We ran r2SCAN ΔSCF on r2SCAN+rVV10 geometries on a C atom (in C4H10AlO; bonded to H, O and 2 C) of the adsorbed product of the step O-H* + AlMe2(OiPr) → O-AlMe(OiPr)* + CH4 on non-crystalline SiO2 carrying 4.1 OH per nm² of surface (coverage 0.69 × 10¹⁴ cm⁻²) (remark: not checked against measurements; one small patch, and a learned potential made the glass; the surface is metastable, as it has a lower form; the product may have lower forms) and found that its C 1s binding energy shift relative to C bonded to H, O and 2 C in gas-phase AlMe2(OiPr) is 0.03 eV, its initial-state part of the C 1s shift (relative to C bonded to H, O and 2 C in gaseous AlMe2(OiPr)) is 0.60 eV and its ΔBE_fs(C 1s) relative to C bonded to H, O and 2 C in gas-phase AlMe2(OiPr) is -0.57 eV.